Simulation summary

r2SCAN+U gives Sc2Fe2O7 (Fd-3m) (remark: without LO-TO splitting) a highest phonon wavenumber at q = 0 (without LO–TO splitting) of 682 cm-1.
r2SCAN+rVV10 predicts that C22H24CuN4O4 (P-1) (remark: without LO-TO splitting) has a highest phonon wavenumber at q = 0 (without LO–TO splitting) of 3251 cm-1.
r2SCAN+U gives WCrO3 (P2_1/c) (remark: without LO-TO splitting) a highest phonon wavenumber at q = 0 (without LO–TO splitting) of 654 cm-1.
DFT (r2SCAN) gives LuY15O24 (C2) (remark: without LO-TO splitting) a highest phonon wavenumber at q = 0 (without LO–TO splitting) of 594 cm-1.
r2SCAN+rVV10 gives Bi4GeS7 (P-3m1) (remark: has imaginary modes; without LO-TO splitting) a highest phonon wavenumber at q = 0 (without LO–TO splitting) of 274 cm-1.
DFT (r2SCAN) predicts that Na5Ho4Si4O16F (I-4) (remark: without LO-TO splitting) has a highest phonon wavenumber at q = 0 (without LO–TO splitting) of 981 cm-1.
DFT (r2SCAN) predicts that Al2BaSi2O8 (P-3m1) (remark: has imaginary modes; without LO-TO splitting) has a highest phonon wavenumber at q = 0 (without LO–TO splitting) of 1169 cm-1.
DFT (r2SCAN) predicts that GaTi2C MAX phase (P6_3/mmc) (remark: without LO-TO splitting) has a highest phonon wavenumber at q = 0 (without LO–TO splitting) of 647 cm-1.